Computed values

HSE06-D3(BJ)//r2SCAN+rVV10 run on fluorinated rutile SnO2(110), with 4.7 terminal F and 4.7 bridging F per nm², etch step *SnF2 + *O + HF(g) + HF(g) → *SnF2-F + *O-H + HF(g) (HF splitting its H-F bond over SnF2 and O, with a second HF as the proton's relay), at a site with one Sn that starts bonded to O at 2.02, O at 2.02, O at 2.03, O at 2.03, F at 2.08 and F at 2.08 Å, 1.29 nm² cell (remark: not checked against measurements; sensitive to the slab's thickness) finished: intrinsic activation barrier (referenced to the adsorbed reactants) = 1.31 eV, E(TS) − E(separated reactants) = 0.54 eV, Ea,rev (from adsorbed products) = 0.06 eV, largest forward energy span between any two states of the reaction profile, including desorption = 1.81 eV
rev-vdW-DF2//r2SCAN+rVV10 run on amorphous SiO2 with a surface OH density of 4.1 nm⁻², reaction O-H* + O-SiHMe(OEt)* → (O)2SiHMe* + EtOH (later ligand exchange; following O-H* + SiHMe(OEt)2 → O-SiHMe(OEt)* + EtOH; the grafted Si is bonded to one O of the surface), simulation box cross-sectional area: 1.45 nm2 (remark: r2SCAN+rVV10 missed its lab check on barriers; one patch of a glass that a learned potential made; the reference surface relaxed to a lower form) finished: reaction barrier = 1.32 eV, activation barrier for the reverse reaction, starting from the adsorbed products = 0.86 eV
HSE06-D3(BJ)//r2SCAN+rVV10 run on (2×1)-reconstructed Si(100) surface with each dimer atom capped by a single Cl, etch step (*Si)2(*SiCl)Si• + Cl2(g) → (*Si)2(*SiCl)SiCl + Cl(g) (the dangling bond taking Cl from Cl2), simulation box with 1.18 nm² in-plane area (remark: this method missed its lab check on barriers; a higher saddle may lie on the way; its electronic state is in doubt; semilocal DFT tends to lower or remove radicals' barriers) finished: intrinsic activation barrier (referenced to the adsorbed reactants) = 0.36 eV
HSE06-D3(BJ)//r2SCAN+rVV10 run on bare GaN(10-10) slab with one Mg replacing the nearest like top-layer atom that is not bonded to the active site, reaction Ga(CH3)3(g) → Ga(CH3)2* + CH3* (dissociative adsorption; Ga(CH3)2 goes to the N atom and CH3 to the Ga atom) at two bonded surface atoms (bare Ga and bare N), slab model with a 1.32 nm² lateral cell (remark: r2SCAN+rVV10 missed its lab check on barriers; a lower path may exist) finished: transition-state energy relative to the adsorbed state = 0.05 eV, apparent activation energy (TS relative to the separated reactants) = -1.94 eV, activation energy of the reverse reaction = 0.62 eV
HSE06-D3(BJ)//r2SCAN+rVV10 run on β-Si3N4(0001) with 6.0 NH2 and 6.0 NH per nm², reaction N-GaMe2* + NH3 + NH3 → N-GaMe(NH2)* + CH4 + NH3 (co-reactant's ligand exchange; following N-H* + GaMe3 → N-GaMe2* + CH4; the grafted Ga is bonded to one N and one NH2 of the surface), 1.50 nm² cell (remark: r2SCAN+rVV10 missed its lab check on barriers) finished: transition-state energy above the adsorbed reactants = 1.78 eV, ΔE‡ relative to separated reactants = 0.94 eV, activation barrier for the reverse reaction, starting from the adsorbed products = 1.83 eV
RPBE//r2SCAN+rVV10 run on bare Ge(100), with buckled dimers (p(2×2)), reaction ZrCl4 → ZrCl3* + Cl* (dissociative adsorption), 1.28 nm² cell (remark: r2SCAN+rVV10 missed its lab check on barriers) finished: transition-state energy relative to the adsorbed state = 0.18 eV, apparent activation energy (TS relative to the separated reactants) = 0.11 eV, activation energy of the reverse reaction = 0.01 eV
RPBE//r2SCAN+rVV10 run on hydroxylated monoclinic HfO2(-111), with 2.3 terminal OH and 2.3 bridging OH per nm², reaction O-H* + InCl3 → O-InCl2* + HCl (first ligand exchange), 1.31 nm² cell (remark: r2SCAN+rVV10 missed its lab check on barriers; no saddle was found) finished: transition-state energy above the adsorbed reactants = 1.41 eV
rev-vdW-DF2//r2SCAN+rVV10 run on otherwise clean InN(10-10) surface, reaction AlCl3(g) + NH2* → NH(AlCl2)* + HCl(g) (exchange with a surface group; the two bonds swap partners) at a surface In atom, N-H at a neighbouring site, 1.61 nm² periodic surface cell (remark: not checked against measurements; a higher saddle may lie on the way; other bonds change too; the surface rearranged as it relaxed) finished: activation energy from an intermediate = 1.96 eV, apparent activation energy (TS relative to the separated reactants) = -1.91 eV, reverse barrier height with respect to an intermediate = 1.74 eV, maximum uphill energy along the full pathway through desorption, from any state to any later one = 2.57 eV
rev-vdW-DF2//r2SCAN+rVV10 run on clean (010) face of beta-Ga2O3, etch step *Ga + *OH + HF(g) → *Ga-F + H2O(g) (HF turning OH into H2O; once the site has reacted with 1 HF), simulation box with 1.37 nm² in-plane area (remark: not checked against measurements; the surface is metastable, as it has a lower form) finished: intrinsic activation barrier (referenced to the adsorbed reactants) = 0.03 eV, E(TS) − E(separated reactants) = -0.28 eV, Ea,rev (from adsorbed products) = 0.86 eV
rev-vdW-DF2//r2SCAN+rVV10 run on amorphous InGaZnO4 with a surface OH density of 6.9 nm⁻², reaction O-InEt2* + H2O → O-InEt(OH)* + C2H6 (co-reactant's ligand exchange; following O-H* + InEt3 → O-InEt2* + C2H6; the grafted In is bonded to two O of the surface), simulation box cross-sectional area: 1.16 nm2 (remark: r2SCAN+rVV10 missed its lab check on barriers; one patch of a glass that a learned potential made; other bonds change too; the barrier may be largely the molecule's release from another site) finished: transition-state energy above the adsorbed reactants = 1.34 eV, ΔE‡ relative to separated reactants = 0.55 eV, activation barrier for the reverse reaction, starting from the adsorbed products = 1.31 eV
rev-vdW-DF2//r2SCAN+rVV10 run on CuCl (110), ligand transfer Cl* + HCOOH → HCOO* + HCl, which hands HCOO to a top Cu atom (originally bonded to 3 Cl), periodic surface cell, 1.60 nm² in area (remark: r2SCAN+rVV10 missed its lab check on barriers; a lower path may exist; the whole slab distorted, so it may not be the real surface) finished: ΔE‡ relative to the adsorbed state = 1.21 eV, energy of the transition state relative to the isolated reactants = 0.68 eV, reverse activation barrier relative to the adsorbed products = 0.36 eV
r2SCAN+rVV10 run on α-AlF3 (01-12) surface with one additional AlF3 unit on it, ligand transfer F* + Ga(NMe2)3 → NMe2* + GaF(NMe2)2, which hands NMe2 to the added Al atom (originally bonded to 5 F), periodic surface cell, 1.92 nm² in area (remark: this method missed its lab check on barriers; a higher saddle may lie on the way; the saddle may be that of another motion) finished: ΔE‡ relative to the adsorbed state = 1.53 eV, energy of the transition state relative to the isolated reactants = -0.79 eV, reverse activation barrier relative to the adsorbed products = 1.49 eV
PBE0-D3(BJ) on r2SCAN+rVV10 geometries run on amorphous ZnSnO3, reaction Sn-O + NH3 → Sn-NH2 + H-O of one molecule with one Sn-O bond, at one 2.06 Å bond picked as typical, with the attacked Sn bonded to 6 O, and the leaving O to 2 Zn and 2 Sn at angles of 91°, 98° and 104° to the bond (remark: barely checked against measurements; a learned potential made the glass; other bonds change too; probably about 0.2 eV too low, to judge by coupled cluster on molecules; the search is unsure in glasses with a metal; includes the molecule's move from another atom, where it may react more easily; the attacked bond doesn't fully break) finished: activation energy relative to the molecule's lowest-energy state next to the bond = 0.76 eV
RPBE//r2SCAN+rVV10 run on hydroxylated anatase TiO2(001), with 4.7 terminal OH per nm², reaction O-Ti(NMe2)3* → O-Ti(NMe2)(NMeCH2)* + HNMe2 (hydrogen transfer between ligands; following O-H* + Ti(NMe2)4 → O-Ti(NMe2)3* + HNMe2; the grafted Ti is bonded to one O of the surface), 1.28 nm² cell (remark: not checked against measurements; the starting surface has a lower form) finished: ΔE‡ = 1.62 eV, Ea,rev (from adsorbed products) = 0.66 eV
rev-vdW-DF2//r2SCAN+rVV10 run on H/Si(110) surface, H-covered everywhere but the reaction site, reaction I* + H* → HI(g) (recombinative desorption) at two top atoms that face each other across a trough (Ge-I and Ge-H), slab model with a 1.25 nm² lateral cell (remark: r2SCAN+rVV10 missed its lab check on barriers; no saddle was found) finished: ΔE‡ = 2.53 eV
r2SCAN+rVV10 run on 4H-SiC(000-1) surface with each topmost C atom terminated by one H atom, etch step (*Si)3CH + H(g) → (*Si)2CH2 + *Si• (H• breaking the C-Si back bond, from the C side), simulation box with 0.98 nm² in-plane area (remark: this method missed its lab check on barriers; a lower path may exist; on the hexagonally stacked one of this polytype's two terraces; semilocal DFT tends to lower or remove radicals' barriers) finished: intrinsic activation barrier (referenced to the adsorbed reactants) = 1.11 eV, E(TS) − E(separated reactants) = 1.03 eV, reverse barrier height = 0.65 eV, overall activation barrier ΔE‡ (largest uphill difference between any state and a subsequent one) = 1.11 eV
HSE06-D3(BJ)//r2SCAN+rVV10 run on otherwise clean InAs(001)-β2(2×4), reaction C2H5* → H* + C2H4(g) (β-hydride elimination; the group's β H atom goes to a surface As atom that is bonded to its site) at a threefold atom at the trench's edge and the dimer atom that it bears (In-C2H5 and bare As), 2.96 nm² cell (remark: not checked against measurements) finished: E_act, measured from the start of the reaction coordinate = 1.46 eV, Ea,rev (from adsorbed products) = 0.53 eV
RPBE//r2SCAN+rVV10 run on clean GaAs(001) beta2(2x4), reaction AsH2C(CH3)3(g) → AsHC(CH3)3* + H* (dissociative adsorption) at the two atoms of one dimer (bare As and bare As), top dimer, 2.55 nm² surface cell (remark: r2SCAN+rVV10 missed its lab check on barriers; a higher saddle may lie on the way; the adsorbed state is at another site) finished: transition-state energy relative to the adsorbed state = 2.12 eV
RPBE//r2SCAN+rVV10 run on clean w-ZnO(10-10), reaction SiH(NMe2)3 → SiH(NMe2)2* + NMe2* (dissociative adsorption), slab model with a 1.34 nm² lateral cell (remark: r2SCAN+rVV10 missed its lab check on barriers; a lower path may exist; crowded by its periodic images; the saddle may be that of another motion) finished: transition-state energy relative to the adsorbed state = 0.12 eV, apparent activation energy (TS relative to the separated reactants) = 0.16 eV, activation energy of the reverse reaction = 0.05 eV, Ea,overall (largest energy increase from any state to a later one) = 0.16 eV
rev-vdW-DF2//r2SCAN+rVV10 run on hydroxylated bixbyite In2O3(111) with 3.4×10¹⁴ cm⁻² bridging OH groups, reaction O-H* + Si2Cl6 → O-Si(SiCl3)Cl2* + HCl (first ligand exchange; SiCl3 = trichlorosilyl), slab model with a 1.78 nm² lateral cell (remark: r2SCAN+rVV10 missed its lab check on barriers; a more strongly bound state lies off this path; other bonds change too) finished: transition-state energy relative to the adsorbed state = 0.50 eV